We ran rVV10 on Sb substituting for Te (site 2 of 3) in Hf2NbS3Te3 (P3m1) (1 in 12) and found that its near-Fermi-level density of states (DOS, window half-width ≈ 0.4 eV) is 0.473 states/eV per atom.
We ran r²SCAN on a Co atom occupying a Ru lattice site (Co_Ru) in RuO₂ (P4₂/mnm) (12.5% Co substitution) and found that its near-Fermi-level density of states (DOS, window half-width ≈ 0.4 eV) is 0.578 states/eV per atom.